Relaxed structures from a DFT study of randomly placed Ar atoms on Ru sites in Ru (P63/mmc); 6.2 per 100 lattice sites

They can include metastable forms, forms that only their symmetry keeps from distorting, and reference structures, such as a clean host or a free molecule. Many lattices were held, and may come from another functional. Learned potentials proposed many of the starting structures, and made any amorphous part.

A periodic cell (12 Ar and 180 Ru atoms), relaxed in PBEsol with the lattice free:
192
Lattice="5.4301 -9.3837 -8.616 10.8416 0.0053 8.5985 -5.4129 -9.3434 8.5826" pbc="T T T"
Ru 4.073 -8.602 -5.466
Ru 5.487 -10.865 -5.383
Ru 6.768 -8.63 -5.448
Ru 3.989 -10.163 -3.371
Ru 5.416 -7.897 -3.358
Ru 2.748 -7.808 -3.384
Ru 8.095 -7.785 -3.389
Ru 3.96 -5.601 -3.388
Ru 9.525 -10.19 -3.307
Ru 6.881 -10.131 -3.335
Ru 2.672 -12.482 -3.156
Ru 5.515 -12.515 -3.221
Ar 5.531 -5.843 -1.327
Ru 6.897 -13.365 -1.197
Ru 4.035 -13.34 -1.222
Ru 10.903 -11.051 -1.159
Ar 2.489 -15.732 -1.102
Ru 1.314 -13.191 -1.103
Ru 8.146 -11.062 -1.133
Ru 2.67 -10.916 -1.066
Ar 5.387 -10.691 -1.082
Ar 9.318 -8.641 -1.088
Ru 12.269 -8.582 -1.115
Ru 4.051 -8.463 -1.088
Ru 6.697 -8.466 -1.068
Ar 1.068 -8.271 -1.078
Ru 8.192 -6.215 -1.086
Ru 1.397 -3.823 -1.06
Ru 2.8 -6.224 -1.023
Ru 3.92 -3.864 -0.937
Ar 5.422 -12.506 0.796
Ru 0.038 -17.164 1.015
Ru 10.861 -12.592 1.04
Ru 2.641 -12.492 1.036
Ru 12.306 -10.153 0.984
Ru 14.906 -10.191 1.049
Ru 13.572 -7.818 1.042
Ru 0.035 -3.118 0.992
Ru 5.405 -3.108 0.995
Ru 2.761 -17.209 1.117
Ru 4.086 -14.898 1.078
Ru 6.888 -14.909 1.065
Ru 1.347 -14.806 1.1
Ru 0.025 -12.492 1.085
Ru 8.183 -12.532 1.075
Ru 1.372 -10.156 1.143
Ru 6.811 -10.073 1.148
Ar 9.64 -10.02 1.061
Ru 5.392 -7.831 1.123
Ru 10.938 -7.699 1.093
Ru 6.868 -5.467 1.122
Ru 9.504 -5.492 1.078
Ru 2.691 -3.106 1.118
Ru 1.351 -0.78 1.072
Ru 3.968 -10.017 1.183
Ru -0.041 -7.84 1.226
Ru 2.76 -7.768 1.188
Ru 8.014 -7.705 1.166
Ru 1.374 -5.452 1.179
Ru 4.05 -5.453 1.186
Ru 2.759 -15.608 3.136
Ru -1.372 -13.269 3.112
Ru 1.398 -13.253 3.132
Ru 13.541 -6.264 3.148
Ru 4.114 -17.958 3.204
Ru 0.008 -15.609 3.163
Ru 5.451 -15.58 3.174
Ru 8.157 -15.613 3.234
Ru 4.087 -13.283 3.248
Ru 12.117 -13.273 3.19
Ru 9.514 -13.246 3.201
Ru 2.712 -10.951 3.23
Ru 0.017 -10.925 3.178
Ru 13.485 -10.873 3.174
Ru 12.202 -8.651 3.175
Ru -1.356 -8.598 3.221
Ru 1.357 -8.586 3.233
Ru 0.034 -6.31 3.247
Ru 5.401 -6.312 3.225
Ru 10.849 -6.237 3.222
Ru 1.434 -3.897 3.245
Ru 9.6 -3.891 3.205
Ar -1.353 -3.761 3.232
Ru 2.713 -1.545 3.196
Ru 5.371 -1.48 3.222
Ru 6.816 -13.288 3.279
Ru 8.084 -10.974 3.289
Ru 10.861 -10.975 3.292
Ru 5.423 -10.911 3.276
Ru 4.083 -8.556 3.292
Ru 6.787 -8.59 3.279
Ru 9.45 -8.554 3.269
Ru 8.157 -6.275 3.252
Ru 2.72 -6.241 3.265
Ru 3.954 -3.897 3.253
Ar 6.664 -3.791 3.255
Ru 1.502 -14.921 5.177
Ru 10.824 -7.843 5.215
Ru 8.155 -17.169 5.343
Ru 5.488 -17.146 5.258
Ru 6.812 -14.839 5.345
Ru 9.507 -14.823 5.33
Ru 12.195 -14.795 5.251
Ru -2.775 -12.485 5.328
Ru 2.822 -12.494 5.329
Ru 5.433 -12.505 5.325
Ru 9.493 -10.159 5.338
Ru 12.214 -10.165 5.288
Ru -1.357 -10.111 5.34
Ru 1.384 -10.108 5.347
Ru -2.67 -7.875 5.281
Ru 1.361 -5.479 5.348
Ru 12.258 -5.484 5.267
Ru 9.427 -5.449 5.268
Ru 4.111 -14.854 5.356
Ru 8.145 -12.497 5.372
Ru 10.842 -12.493 5.36
Ru 6.794 -10.15 5.378
Ru 4.078 -10.147 5.374
Ru 0.003 -7.816 5.404
Ru 2.703 -7.823 5.374
Ru 5.433 -7.804 5.379
Ru 8.138 -7.802 5.382
Ru -1.311 -5.532 5.376
Ru 4.1 -5.473 5.385
Ru 10.865 -3.167 5.389
Ru 2.722 -3.111 5.374
Ru 5.412 -3.129 5.404
Ru 8.173 -3.107 5.426
Ru 6.786 -0.78 5.361
Ar 0.027 -12.761 5.51
Ru 6.794 -5.504 5.46
Ru 5.475 -10.956 7.423
Ru 2.678 -10.95 7.388
Ru 4.076 -8.55 7.449
Ru 9.483 -17.94 7.468
Ru 8.171 -15.605 7.476
Ru 10.743 -15.59 7.491
Ru 5.469 -15.528 7.469
Ru 6.799 -13.287 7.48
Ru 9.513 -13.257 7.483
Ru 4.117 -13.22 7.54
Ru 10.84 -10.993 7.516
Ru -2.699 -10.944 7.481
Ru 8.15 -10.932 7.503
Ru -4.08 -8.657 7.491
Ru 9.341 -8.659 7.507
Ru -1.287 -8.636 7.52
Ru 1.398 -8.599 7.524
Ru 6.768 -8.604 7.537
Ru 5.441 -6.254 7.523
Ru 0.066 -6.229 7.522
Ru 2.706 -6.25 7.492
Ar 10.742 -5.952 7.466
Ru 4.077 -3.901 7.527
Ru 6.783 -3.902 7.49
Ru 9.416 -3.811 7.549
Ru 8.151 -1.577 7.488
Ru 10.875 -1.52 7.52
Ru 0.016 -10.864 7.577
Ru 8.035 -6.281 7.562
Ru 1.551 -13.167 7.661
Ru 6.788 -14.811 9.643
Ru 9.499 -14.823 9.629
Ru 5.514 -12.54 9.649
Ru 9.478 -10.169 9.643
Ar 4.104 -10.055 9.594
Ru 0.017 -7.78 9.644
Ru 8.065 -3.088 9.613
Ru 2.797 -12.496 9.693
Ru 8.147 -12.478 9.654
Ru 6.875 -10.167 9.691
Ru -1.335 -10.127 9.665
Ru 1.28 -10.147 9.715
Ru 8.142 -7.827 9.673
Ru 2.68 -7.71 9.672
Ru 5.472 -7.727 9.693
Ru 4.073 -5.477 9.661
Ru 6.758 -5.451 9.693
Ru 9.428 -5.506 9.698
Ru 6.79 -13.245 11.786
Ru 8.179 -10.939 11.829
Ru 2.777 -10.827 11.839
Ru 1.397 -8.564 11.804
Ru 6.779 -8.581 11.793
Ru 8.1 -6.307 11.829
Ru 5.419 -6.241 11.827
Ru 5.465 -10.945 11.889
Ru 4.071 -8.539 11.912
Ru 6.801 -10.139 13.94
Ru 4.101 -10.122 13.956
Ru 5.46 -7.768 13.985

A periodic cell (12 Ar and 180 Ru atoms), relaxed in PBEsol with the lattice free:
192
Lattice="-8.1378 9.4089 -4.2936 -2.718 4.6989 12.8791 10.8289 9.388 -0.0055" pbc="T T T"
Ru -6.721 8.67 -3.353
Ru -2.725 10.995 -3.269
Ru -1.374 13.328 -3.265
Ru 2.659 15.648 -3.293
Ru 1.305 17.952 -3.293
Ru -5.401 11.004 -3.247
Ru -4.069 13.321 -3.223
Ru -0.039 15.662 -3.248
Ar 6.175 14.701 -1.378
Ru -5.336 7.984 -1.178
Ar 3.622 10.339 -1.164
Ru -1.278 5.488 -1.089
Ru 1.37 5.49 -1.075
Ru -0.021 7.723 -1.102
Ru 2.741 7.684 -1.069
Ru -2.705 7.872 -1.095
Ru -4.035 10.228 -1.117
Ru -1.49 10.182 -1.114
Ru -6.669 10.277 -1.097
Ru -5.421 12.528 -1.087
Ru -2.717 12.54 -1.075
Ru -0.072 12.659 -1.104
Ru 2.621 12.781 -1.071
Ru -1.403 14.88 -1.077
Ru 1.224 14.865 -1.133
Ru -0.127 17.201 -1.082
Ar 2.693 17.582 -1.119
Ru -2.605 3.128 -1.034
Ru 6.744 10.08 -0.973
Ar 1.039 10.163 -1.036
Ru 3.704 15.196 -0.855
Ru 5.622 12.29 -0.843
Ru -2.548 6.213 1.027
Ru -1.317 8.597 1.004
Ru -8.127 10.868 0.962
Ru -2.759 10.937 0.993
Ru -6.742 13.344 1.002
Ru -4.066 13.331 1.018
Ru 1.341 13.33 1.024
Ru -1.394 13.365 1
Ar 5.81 15.518 1.031
Ru 0.022 1.549 1.087
Ru -1.309 3.913 1.071
Ru 1.382 3.898 1.061
Ru 0.006 6.239 1.091
Ru 2.72 6.229 1.079
Ru 5.394 6.245 1.102
Ru 1.403 8.536 1.146
Ru 6.756 8.551 1.065
Ru -6.782 8.683 1.137
Ru -4.035 8.679 1.052
Ru 5.417 10.805 1.14
Ru 8.145 10.922 1.065
Ru -5.424 11.01 1.117
Ru 4.008 13.222 1.097
Ru 6.949 13.171 1.101
Ru -2.746 15.666 1.082
Ru -0.034 15.684 1.058
Ru -1.38 18.022 1.071
Ru 4.042 8.562 1.166
Ru -0.075 11.008 1.167
Ru 2.706 10.985 1.207
Ru 2.587 15.681 1.172
Ru 1.298 18.006 1.176
Ru -1.383 9.961 3.104
Ru 5.392 12.333 3.107
Ar -8.097 12.547 3.127
Ru 0.09 12.628 3.114
Ru 0.025 3.133 3.218
Ru -1.309 5.47 3.211
Ru 1.353 5.459 3.206
Ru 4.05 5.481 3.213
Ru -2.705 7.824 3.189
Ru -0.024 7.814 3.233
Ru 2.694 7.792 3.236
Ru 5.412 7.819 3.241
Ru -4.117 10.141 3.215
Ru 1.346 10.135 3.162
Ru 6.779 10.131 3.237
Ru 9.399 10.205 3.206
Ru 8.2 12.409 3.213
Ru 2.624 12.5 3.181
Ru -5.307 12.585 3.213
Ru -4.107 14.928 3.205
Ru 3.815 14.921 3.182
Ru -1.378 14.993 3.202
Ru -0.035 17.236 3.221
Ru -2.741 17.252 3.225
Ru 2.695 17.28 3.225
Ru -5.505 8.019 3.284
Ru -6.763 10.161 3.258
Ru 4.046 10.167 3.253
Ru 1.29 14.894 3.268
Ru 1.269 19.517 3.258
Ar -2.344 12.325 3.412
Ar 6.37 14.728 3.423
Ar -0.209 11.104 5.249
Ar 4.419 13.437 5.208
Ru -1.382 3.946 5.259
Ru 2.694 6.265 5.347
Ru -5.427 11.023 5.347
Ru 0.003 6.236 5.39
Ru -2.656 6.299 5.433
Ru -1.381 8.529 5.364
Ru -4.047 8.616 5.379
Ru 1.39 8.561 5.37
Ru 4.038 8.598 5.365
Ru 5.437 10.836 5.395
Ru 2.716 10.938 5.395
Ru 8.144 10.943 5.412
Ru -8.17 10.978 5.413
Ru -9.529 13.367 5.428
Ru -6.747 13.356 5.418
Ru -4.084 13.355 5.428
Ru 1.373 13.391 5.395
Ru -5.427 15.695 5.368
Ru -2.731 15.676 5.355
Ru -0.049 15.708 5.365
Ru 2.597 15.731 5.369
Ru -4.099 18.038 5.357
Ru -1.391 18.024 5.369
Ru 1.331 18.023 5.401
Ru 4.031 18.071 5.401
Ru -0.014 20.393 5.37
Ru -2.857 10.929 5.462
Ru 6.941 13.208 5.467
Ru -1.387 13.505 5.458
Ru 5.388 15.858 5.455
Ru -8.131 12.584 7.447
Ru 3.963 14.838 7.444
Ru 6.776 14.862 7.41
Ru 2.712 17.23 7.448
Ru -1.384 5.557 7.54
Ru 1.396 5.574 7.526
Ru 2.71 7.795 7.532
Ru -5.419 7.909 7.475
Ru -0.004 7.853 7.497
Ru -6.792 10.239 7.513
Ru -4.087 10.199 7.505
Ru 4.043 10.195 7.512
Ru -2.71 12.536 7.497
Ru 2.654 12.487 7.515
Ru -5.409 12.561 7.498
Ru -6.78 14.919 7.488
Ru -4.099 14.903 7.499
Ru -1.413 14.909 7.507
Ru 1.335 14.892 7.502
Ru -5.44 17.244 7.51
Ru -2.755 17.251 7.474
Ru -0.05 17.271 7.47
Ru -1.378 19.569 7.502
Ru 1.307 19.586 7.463
Ru -0.017 21.918 7.54
Ru -2.714 7.801 7.551
Ru -1.382 10.149 7.588
Ru 1.361 10.145 7.584
Ru 6.754 10.167 7.551
Ru -0.012 12.517 7.558
Ru 5.448 12.495 7.631
Ru 8.05 12.516 7.561
Ru -8.146 11.159 9.509
Ru -0.081 15.631 9.478
Ru 4.256 17.991 9.534
Ru -0.008 10.944 9.624
Ru -5.39 11.022 9.578
Ru -2.725 10.958 9.641
Ru 3.962 13.208 9.643
Ru -6.75 13.343 9.603
Ru -4.042 13.334 9.639
Ru -1.333 13.3 9.58
Ru 1.341 13.271 9.58
Ru 2.766 15.531 9.554
Ru -2.774 15.709 9.559
Ru -1.468 18.017 9.606
Ru -2.612 6.285 9.687
Ru -0.017 6.256 9.651
Ru -1.342 8.613 9.665
Ru 1.357 8.593 9.666
Ru -4.015 8.709 9.668
Ru 5.4 10.931 9.686
Ru 2.695 10.959 9.67
Ru 6.814 13.218 9.691
Ar 5.498 15.472 9.702
Ar 1.58 17.875 9.978
Ru -1.34 5.527 11.812
Ru -2.691 7.816 11.82
Ru 0.011 7.832 11.783
Ru 1.335 10.171 11.79
Ru 4.026 10.186 11.784
Ru 2.708 12.465 11.82
Ru 5.406 12.509 11.797
Ru 6.804 14.858 11.887

A periodic cell (12 Ar and 180 Ru atoms), relaxed in PBEsol with the lattice free:
192
Lattice="1.3584 -2.3235 12.9306 -12.1837 -7.053 -0.0194 6.7402 -11.7174 -4.3229" pbc="T T T"
Ru -5.428 -17.221 -3.267
Ru -2.733 -17.227 -3.286
Ru 1.231 -14.976 -3.35
Ru -1.375 -14.873 -3.288
Ru 5.487 -12.497 -3.251
Ru -4.083 -14.868 -3.247
Ru -0.096 -12.506 -3.231
Ru 4.058 -10.143 -3.226
Ar 2.674 -12.875 -3.013
Ru -2.68 -15.675 -1.241
Ru -5.44 -15.631 -1.172
Ru -1.427 -13.358 -1.182
Ru -6.743 -13.348 -1.186
Ru -4.118 -13.28 -1.228
Ru -8.13 -10.924 -1.209
Ru -2.725 -10.947 -1.151
Ru 0.034 -10.929 -1.186
Ru -4.087 -8.613 -1.16
Ru -1.369 -8.572 -1.181
Ru -0.004 -6.272 -1.163
Ru 2.666 -6.283 -1.157
Ru -4.092 -17.981 -1.085
Ru -0.069 -15.625 -1.129
Ru -5.459 -10.967 -1.117
Ru 5.401 -10.919 -1.118
Ru -6.775 -8.603 -1.115
Ru 1.344 -8.605 -1.124
Ru 4.042 -8.568 -1.068
Ru -2.734 -6.285 -1.146
Ru 1.391 -3.918 -1.116
Ru 4.097 -13.059 -0.969
Ru 2.677 -10.913 -0.984
Ru 1.151 -13.22 -0.854
Ru -1.382 -10.018 0.841
Ru -2.637 -3.252 0.835
Ru -2.933 -12.542 0.872
Ru -4.107 -10.151 0.925
Ru -1.38 -5.538 0.908
Ru 0.055 -3.113 0.905
Ru -2.678 -17.306 0.965
Ru -6.783 -14.897 1.032
Ru -5.398 -12.493 1.027
Ru -9.503 -10.098 1.01
Ru -6.742 -10.096 1.02
Ru -10.829 -7.856 1.049
Ru -8.123 -7.857 1.023
Ru -5.452 -7.851 1.029
Ru -2.739 -7.881 1.008
Ru -0.002 -7.844 0.974
Ru -4.092 -5.517 0.952
Ru 1.238 -5.458 1.001
Ru -5.513 -17.196 1.064
Ar -3.818 -15.055 1.117
Ru -1.287 -14.97 1.07
Ru 1.306 -14.899 1.131
Ar -8.13 -12.539 1.074
Ru 2.696 -12.471 1.13
Ru 5.404 -12.447 1.085
Ru 1.362 -10.09 1.063
Ru 4.03 -10.145 1.099
Ru 2.643 -7.897 1.053
Ru -6.765 -5.476 1.053
Ru 3.997 -14.639 1.315
Ar -0.494 -12.287 1.368
Ru 0.053 -6.358 3.015
Ru -4.14 -17.978 3.135
Ar -1.283 -17.965 3.135
Ar -2.555 -11.052 3.109
Ru -1.353 -8.568 3.096
Ru -2.763 -6.456 3.069
Ar -1.074 -3.66 3.057
Ru -5.494 -15.55 3.225
Ru -5.525 -10.949 3.178
Ru 2.67 -10.904 3.238
Ru 5.369 -10.935 3.171
Ru -9.491 -8.604 3.202
Ru -6.75 -8.618 3.2
Ru -4.133 -8.586 3.167
Ru 1.341 -8.585 3.161
Ru 4.05 -8.568 3.235
Ru -8.116 -6.282 3.17
Ru -5.428 -6.331 3.161
Ru 1.502 -3.918 3.189
Ar -3.732 -3.706 3.197
Ru 2.682 -15.662 3.255
Ru 0.052 -15.526 3.272
Ru -6.762 -13.286 3.274
Ru -4.144 -13.337 3.274
Ru 4.035 -13.201 3.306
Ru 6.741 -13.213 3.301
Ru -8.137 -10.855 3.275
Ru 2.62 -6.292 3.313
Ru 0.076 -1.418 3.282
Ru -2.751 -15.608 3.396
Ru -1.351 -13.451 3.36
Ru 1.365 -13.311 3.362
Ru 0.146 -10.87 3.406
Ar -1.776 -5.174 5.007
Ru -8.141 -7.853 5.246
Ru -6.703 -5.472 5.211
Ar -5.346 -17.241 5.34
Ru -6.859 -14.814 5.325
Ru -8.178 -12.486 5.264
Ru -5.362 -12.449 5.276
Ru -2.833 -7.95 5.334
Ru -4.009 -19.612 5.388
Ru -2.639 -17.197 5.446
Ru -1.364 -14.869 5.424
Ru 1.346 -14.845 5.429
Ru 4.039 -14.809 5.418
Ru -4.084 -14.745 5.434
Ru 5.352 -12.552 5.415
Ru -0.02 -12.499 5.421
Ru 2.692 -12.472 5.426
Ru -9.486 -10.157 5.379
Ru -6.769 -10.188 5.393
Ru 1.39 -10.151 5.433
Ru 3.971 -10.141 5.384
Ru -10.822 -7.82 5.438
Ru -5.434 -7.831 5.399
Ru 2.738 -7.795 5.416
Ar -0.239 -7.281 5.416
Ru 1.428 -5.337 5.398
Ru -0.013 -17.166 5.462
Ru -2.724 -12.519 5.491
Ru -1.353 -10.15 5.466
Ru -4.112 -10.137 5.452
Ru -4.22 -5.532 5.482
Ru 0.067 -3.012 5.521
Ar -6.765 -13.375 7.437
Ru -1.359 -17.991 7.523
Ru -2.736 -15.649 7.529
Ru 0 -15.625 7.542
Ru 2.66 -15.624 7.455
Ru 4.049 -13.294 7.537
Ru -8.157 -10.87 7.533
Ru -5.402 -10.851 7.549
Ru -2.723 -10.934 7.527
Ru -0.009 -10.919 7.523
Ru 2.716 -10.927 7.535
Ru -9.511 -8.674 7.538
Ru -6.753 -8.665 7.542
Ru 4.009 -8.688 7.546
Ru -4.04 -17.975 7.622
Ru -5.37 -15.707 7.584
Ru -3.975 -13.265 7.577
Ru -1.371 -13.273 7.555
Ru 1.359 -13.291 7.553
Ru 6.738 -13.262 7.557
Ru 5.367 -10.94 7.633
Ru -4.075 -8.606 7.551
Ru -1.379 -8.607 7.608
Ru 1.347 -8.599 7.597
Ru -5.328 -6.251 7.604
Ru -2.742 -6.264 7.65
Ru 2.606 -6.244 7.55
Ru -1.327 -3.875 7.623
Ru 1.381 -3.877 7.552
Ru 0.046 -6.194 7.699
Ru -4.104 -14.835 9.648
Ru -1.356 -14.846 9.644
Ru -0.008 -12.491 9.644
Ru -5.443 -17.228 9.677
Ru -8.148 -12.485 9.713
Ru -5.399 -12.462 9.699
Ru -2.708 -12.498 9.695
Ru 2.683 -12.469 9.677
Ru -6.769 -10.173 9.684
Ru -1.371 -10.153 9.664
Ru 1.363 -10.162 9.677
Ru 4.042 -10.161 9.689
Ru -9.477 -10.13 9.711
Ru -4.07 -10.146 9.683
Ru -5.442 -7.824 9.697
Ru -2.727 -7.817 9.695
Ru -0.009 -7.831 9.682
Ru 2.719 -7.783 9.665
Ru -4.053 -5.48 9.716
Ru -1.368 -5.456 9.681
Ru 1.376 -5.442 9.709
Ru 0.017 -3.099 9.719
Ru -6.785 -14.886 9.751
Ru -8.119 -7.853 9.796
Ru -8.111 -10.935 11.811
Ru -4.065 -8.603 11.814
Ru -5.411 -6.265 11.833
Ru 0.035 -6.27 11.768
Ru -2.716 -6.249 11.82
Ru -1.306 -3.881 11.776
Ru 1.367 -3.872 11.818
Ru -9.467 -8.606 11.871
Ru -6.757 -8.613 11.858
